Simulation summary

Co2Ni [Immm] by r²SCAN → mean Bader effective charge Q_B of Co 0.08 e, mean Bader effective charge Q_B of Ni -0.15 e
HgInZrI₆ [#149] by r²SCAN+rVV10 shifted to the HSE06 gap → long-wavelength index of refraction 2.81, optical dielectric constant 7.90, real part of the complex refractive index at 589 nm 2.45, zero-frequency electronic birefringence Δn(0) 0.490, Δn(589 nm) 0.078, optical absorption edge at 1 μm⁻¹ (direct transitions only) 0.56 eV
Rh4In3Ga [P4/mmm] by r²SCAN → main component V_zz of the EFG tensor at Ga -0.97 ×10²¹ V/m², η of the EFG at Ga 0.00, Ga quadrupolar coupling constant C_Q (absolute value) 4.02 MHz, highest Ga NQR frequency 2.01 MHz
Ba3Ga2SnO8 [P-3m1] by r²SCAN → ∂E_g/∂p 68.9 meV/GPa, calculated hydrostatic deformation potential of the gap (dE_g/dlnV) -7.24 eV, calculated direct-gap volume deformation potential a_V -6.77 eV, incompressibility K 105 GPa
C₁₄H₁₈N₂Ni₂O₁₄ [#2] by r²SCAN+U+rVV10 → closest H–O contact distance 0.97 Å, closest H–C contact distance 1.08 Å, closest C–O contact distance 1.25 Å, closest N–C contact distance 1.33 Å, first-neighbor distance r(C–C) 1.38 Å, closest Ni–O contact distance 2.02 Å
Zr₃NiGa₃ [#12] by r²SCAN → average Bader volume per Zr atom 15.8 Å³, average Bader volume per Ni atom 16.3 Å³, average Bader volume per Ga atom 20.2 Å³
Hf₃CoAl₃Ge₂ [#189] by r²SCAN → calculated bandgap 0.00 eV
AgAuO₂ [#53] by HSE06 → calculated bandgap 1.52 eV